| compound | space group | theory | bulk modulus B [GPa] |
|---|---|---|---|
| Ca3Bi3As2PSeS2 | P1, No. 1 | PBEsol | 57 |
| Mg3LaAl8 | P3m1, No. 156 | HSE06 | 65 |
| Rb2GeClBr3 | Immm, No. 71 | PBEsol+D3(BJ) | 23 |
| Pt4NiPd5Cu2 | I4/mmm, No. 139 | PBEsol | 225 |
| Sb2OSSe | C2/m, No. 12 | MACE-MPA-0+D3(BJ) (machine-learned potential) | 31 |
| Mn4FeNi5 | P2/m | MACE-MPA-0 (machine-learned potential) | 160 |
| Pd4PtAg3 | Pm, No. 6 | EAM (force field) | 159 |
| La2CuZn4Al3 | P-4m2, No. 115 | HISS | 76 |
| TiCoAl | Cmcm, No. 63 | SevenNet-0 (machine-learned potential) | 162 |
| ordered Cs0.5Rb0.5ICl6 | R-3m, No. 166 | PET-MAD-S 1.6+D3(BJ) (machine-learned potential) | 14 |
| BaTeSe2 | C2/c | PBEsol | 23 |
| CuInCl4 | I-4, No. 82 | LDA | 28 |